Q: What does GGA-PBEsol give for a platinum atom occupying an iron lattice site (Pt_Fe) in LiFeP in P4/nmm (1 of 8 replaced)?
A: The density of states within about 0.4 eV of the Fermi level is 0.403 states/eV per atom.

Q: What does SCAN give for Rh3Bi2S2 in C2/m?
A: The density of states within about 0.4 eV of the Fermi level is 0.347 states/eV per atom.